## ZrN [Fm-3m], carbon interstitial defect, most stable site, C takes a site of N and pushes that atom out, C next to 1 N, host N displaced off the lattice sites, C taken from CH4 with release of H2
PBEsol on rescaled r²SCAN geometries results
remark: not checked against measurements
solution energy (without zero-point energy): 5.57 eV
solution energy (with zero-point energy from r2SCAN): 5.03 eV

## SiI4 adsorbed on the clean TiN(100) surface, coverage 0.86 per nm², reacted: split into SiI3 (on Ti) and I (on Ti), 1 I-Si bond opened
rev-vdW-DF2 results
remark: the same calculation in r2SCAN+rVV10 missed its lab check; other products may be lower
reactive adsorption energy from the gas (negative if exothermic): -3.22 eV